Calculated properties

When substitutional sodium on the palladium site (site 1 of 3) in vysotskite (palladium(II) sulfide) (space group No. 84) (12.5% Na substitution) is calculated with mTASK, the total spin moment m_s of the cell is 1.03 μ_B and the largest local spin magnetic moment μ_spin is 0.272 μ_B.

We ran PBEsol on V4CrMn3 (space group P4/mmm) and found that its C33 is 496.9 GPa, its C44 is 76.12 GPa, its Voigt-Reuss-Hill Poisson ratio ν_VRH is 0.315, its polycrystalline longitudinal sound velocity is 7.311 km s⁻¹, its transverse wave speed c_T in a polycrystalline solid is 3.803 km s⁻¹ and its Debye temperature (elastic) is 560.5 K.

When neutral carbon in an interstitial position in Sc3Ru2Au (space group No. 123) (supercell of 24 atoms) is calculated with HSE12s, the electronic DOS in a window of about ±0.4 eV centered on the Fermi energy is 0.323 states/eV per atom.

We ran r2SCAN on substitutional sulfur on the arsenic site in rock-salt indium(III) arsenide (1/16 substitution) and found that its unit-cell edge length a is 5.677 angstrom, its ⟨d_NN⟩ (dopant site, 6-fold coordination) is 2.830 angstrom and its lattice volume change on a per-atom basis is -0.378 %.

We ran HSE06 on the (010) facet of AgZnInSe3 (space group No. 8) (t_film = 6.2 Å) and found that its E_surf is 0.33 J/m2.

When a neutral missing sulfur atom (next to 2 Mo and 1 V) in a sheet of MoVS4 (supercell size: 36 atoms, reference: pure elements) is calculated with PBEsol, the defect formation enthalpy ΔH_f is 2.52 eV.

When Cd substituting for Al (site 2 of 2) in Ga2Al3P5 (space group C2) (1 in 9) is calculated with PET-MAD-S 1.6 (machine-learned potential), the substitution energy E_sub is 1.66 eV.

When LaIn2BiSe4 (space group No. 10) is calculated with PET-OMat-S (machine-learned potential), the ΔE_f is -0.87 eV/atom.

When the (010) facet of BaPdO3 (space group No. 12) (t_film = 11.3 Å) is calculated with HISS, the calculated direct band gap is 3.685 eV.

When the (110) facet of Ir2PdGa3 (space group No. 123) (t_film = 10.3 Å) is calculated with v2-sregTM, the electronic DOS in a window of about ±0.2 eV centered on the Fermi energy is 0.391 states/eV per atom.

We ran r2SCAN+rVV10 on substitutional palladium on the tellurium site in α-tellurium dioxide (space group No. 92) (1/8 substitution) (remark: doubtful: it includes the strain energy of another functional's geometry) and found that its substitution energy E_sub is 3.46 eV.

We ran r2SCAN on Y2NiGe3 (space group No. 191) and found that its electronic DOS in a window of about ±0.4 eV centered on the Fermi energy is 0.346 states/eV per atom.

When La4Lu2IrTe2 (space group No. 38) is calculated with r2SCAN, the V/N is 29.1 Å3/atom.

When the (11-20) facet of TiAlN2 (space group No. 166) (t_film = 8.7 Å) is calculated with r2SCAN, the E_surf is 3.12 J/m2.

We ran HSE12s on the (11-20) facet of ordered Cd0.5Hg0.5S (space group No. 156) (t_film = 4.1 Å) and found that its calculated direct band gap is 2.757 eV.

When BaZn2Sb2 (space group No. 164) is calculated with r2SCAN+SOC, the ΔE_f is -0.63 eV/atom.

We ran r2SCAN+SOC on the (001) facet of Ta6Cr5Mn (space group No. 71) (t_film = 6.5 Å) and found that its net spin moment is 0.85 μB per atom.

We ran HSE06 on the (010) facet of Ag3InSn2 (space group No. 63) (t_film = 12.8 Å) (remark: doubtful: it includes the strain energy of another functional's geometry) and found that its E_surf is 0.73 J/m2.

When Si substituting for In in Sc4InC2S (space group P-6m2) (1 in 4) is calculated with HSE06, the electronic DOS in a window of about ±0.4 eV centered on the Fermi energy is 0.138 states/eV per atom.

We ran SevenNet-0 (machine-learned potential) on Zr4Ir4SiGe3 (space group No. 6) and found that its G_Hill is 37.19 GPa, its Hill Young's modulus E_H is 104.0 GPa, its ω_max(Γ) of the simulation cell is 339.1 cm⁻¹, its mixing energy relative to ZrIrGe and ZrIrSi in the Pnma structure is 3.798 meV/atom, its Voigt-Reuss-Hill Poisson ratio ν_VRH is 0.399 and its polycrystalline longitudinal sound velocity is 4.429 km s⁻¹.

We ran PBEsol on substitutional niobium on the vanadium site (8-fold site) in V7Sn (space group No. 139) (1/28 substitution) and found that its electronic DOS in a window of about ±0.4 eV centered on the Fermi energy is 1.206 states/eV per atom.

We ran TASK on an ultrathin sheet of MgCd2Cl6 (space group No. 12) (N = 3 layers) and found that its electron affinity χ is 2.64 eV.

We ran mTASK on substitutional gold on the germanium site in tetragonal germania (1/16 substitution) and found that its total spin moment m_s of the cell is 1 μ_B and its largest local spin magnetic moment μ_spin is 0.447 μ_B.

When a neutral missing silver atom (site 1 of 2) in Ag3GaAl2 (space group No. 59) (supercell of 24 atoms) is calculated with r2SCAN (remark: doubtful), the electronic DOS in a window of about ±0.4 eV centered on the Fermi energy is 0.240 states/eV per atom.